Simulation summary

C dangling bond (backed by three C) with added H near the interface of SiO2 on diamond(111), 0.9 Å into the diamond from interface 2
functional: DFT-HSE06
remark: one site in one model; shallow levels aren't counted; a lower structure may be missing
stable charge across the gap of diamond: 0.00 e